Calculated properties

AgNbSe₃ (space group Cmcm, #63); r2SCAN meta-GGA; heat of formation -0.64 eV atom⁻¹